First-principles data

| Crystal | Space group | Case | Functional | Remark | Result |
|---|---|---|---|---|---|
| a-In-Zn-O (cation ratio In:Zn = 1:2) | - | In atom (bonded to 6 O; 2.59 Å from the defect) at interstitial H (charge -1; as a hydroxyl; nearest metals In at 2.5 Å, In at 2.6 Å, In at 2.8 Å, In at 2.9 Å and In at 3.3 Å) | r2SCAN | not checked against measurements; a learned potential made the glass; metals trap two of the electrons, and in HSE06 such forms are almost never as stable as charge +1; includes a lasting rearrangement of the glass; without the cell's charged background, about 0.2 eV higher per unit of positive charge; with the core hole its sign may differ | initial-state In 1s core-level shift (CLS) from the mean In binding energy in the defect-free film -0.13 eV; In 1s binding energy shift in the initial-state approximation, relative to the same atom without the defect 0.14 eV |
| hydroxylated α-Al2O3(0001), with 15.3 bridging OH per nm² | - | F atom (bonded to Br; accepting 2 H bonds from O; one of 3 alike) of intact adsorbed BrF3, coverage 0.73 per nm² | HSE06 ΔSCF on r2SCAN+rVV10 geometries | not checked against measurements; less sure, as electrons probably drifted into a level that the hole pulls down | core-level F 1s binding-energy shift relative to F bonded to Br in gaseous BrF3, a mean over 3 such atoms -3.39 eV |
| amorphous In-Ga-Zn oxide (In:Ga:Zn = 2:1:2) | - | O atom (bonded to 1 In, 1 Ga and 1 Zn; 3.54 Å from the defect) at interstitial H (charge +1; as a hydroxyl; nearest metals In at 2.5 Å, In at 2.5 Å, In at 2.7 Å, Zn at 3.0 Å and In at 3.3 Å) | LAK on r2SCAN geometries | such values missed their lab check; a learned potential made the glass | nuclear quadrupole coupling constant C_Q of ¹⁷O 4.02 MHz |
| an O vacancy near the interface of SiO2 on relaxed Si0.75Ge0.25(001) | - | 3.1 Å into the amorphous SiO2 from interface 1, at a site bonded to 2 Si | HSE06 | one site in one model | net spin magnetic moment in charge state +2 0.00 Bohr magnetons; minimum silicon–silicon separation across the vacancy in the +2 charge state 4.85 Å |
| Si | - | Co_i–Sn_Si, charge +1, spin 1, about C2v symmetry, nucleus: Co with 9 Si at 2.40 to 2.77 Å and 1 Sn at 2.85 Å, part of the defect and with the most spin | DD-PBE0 on HSE06 geometries | transition-metal guests' couplings missed their lab check; the orbital term is left out, and may be large | one-third of the trace of the ⁵⁹Co hyperfine tensor -104 MHz; axial part (A∥ − A_iso)/2 of the ⁵⁹Co hyperfine coupling -2.76 MHz |
| Al3Ti | I4/mmm | Br trapped at a vacancy of Al, most stable of the nonequivalent Al vacancy sites | r2SCAN+rVV10 on rescaled r2SCAN geometries | not checked against measurements | log10 of the vacancy concentration per host atom required to trap 50% of the Br at 100 °C -71.6; log10 of the vacancy concentration per host atom required to trap 50% of the Br at 400 °C -39.5; log10 of the vacancy concentration per host atom required to trap 50% of the Br at 800 °C -24.6 |
| added W atom in a-TiO2 | - | most stable site in each amorphous cell, cell-averaged | PBEsol on r2SCAN geometries | not checked against measurements; a learned potential made the glass; charge or spin leaves the guest in some cells; a charge between them is left out, as it didn't stay on the guest | ε(6+/4+) − Ev 2.21 eV |
| GaEt3 adsorbed on bare monoclinic HfO2(001) | - | associative (non-dissociative) adsorption at 0.95 nm⁻² | HSE06-D3//r2SCAN+rVV10 | not checked against measurements; the surface is metastable, as it has a lower form | ΔE_ads (negative means binding) -2.04 eV |